Calculations on a substitutional N dopant (NTe) in t-tellurium with DD-RSH-CAM (remark: this method missed its lab check) yield a highest stable charge state of 0.00 e and a lowest charge state that is stable of -1 e.

Calculations on F on Se's site in γ-InSe in R3m (on the 3a site with 3 In neighbours at a mean 2.65 Å) with r2SCAN+rVV10 with HSE06 band edges (remark: a further charge may be stable; this method missed its lab check) yield a highest stable charge state of 1 e and a lowest charge state that is stable of -1 e.

With DD-RSH-CAM, we obtain for interstitial Mo (Mo_{i}) in monoclinic zirconia in P2_1/c (remark: a lower state may be missing; a further charge may be stable; this method missed its lab check) a highest stable charge state of 6 e and a lowest charge state that is stable of 0.00 e.

With dielectric-dependent range-separated hybrid r2SCAN, we obtain for Ge substitutional at the Mo site of freestanding single-layer 2H-MoTe2 (remark: a charge is only barely stable) a most positive stable charge state of 1 e and a stable charge state, min. of -2 e.

Calculations on interstitial Cu in rutile MgF2 in P42/mnm with DD-RSH-CAM (remark: a lower state may be missing; the carriers may be the host's own; a charge may not be stable; a further charge may be stable; this method missed its lab check) yield a highest stable charge state of 3 e.

With HSE06, we obtain for interstitial Si (Si_{i}) in tetragonal perovskite barium titanate (remark: the perfect host is probably unstable at 0 K; a further charge may be stable; a lower state may be missing; this method missed its lab check) a highest stable charge state of 4 e and a lowest charge state that is stable of 0.00 e.

With r2SCAN with HSE06 band edges, we obtain for Hf on Ga's site in zinc-blende GaAs in F-43m (remark: this method missed its lab check) a highest stable charge state of 1 e and a lowest charge state that is stable of 0.00 e.

Calculations on an Al-for-Pb substitution (AlPb) in tetragonal perovskite lead titanate with DD-RSH-CAM (remark: a further charge may be stable; this method missed its lab check) yield a highest stable charge state of 1 e and a lowest charge state that is stable of 0.00 e.